{"compound": "F-terminated m-HfO₂(-111) (18.3 F nm⁻²)", "system": "surface Hf atom (bonded to 3 O and 4 F; 2.2 Å below the surface's top heavy atom; one of 3 alike)", "method": "r²SCAN on r²SCAN+rVV10 geometries", "remark": "the surface is metastable, as it has a lower form", "Bader atomic charge q(Hf) in the electronic ground state [e]": 2.70, "atoms-in-molecules (AIM) charge on Hf with the core vacancy present and its charge counted [e]": 2.89}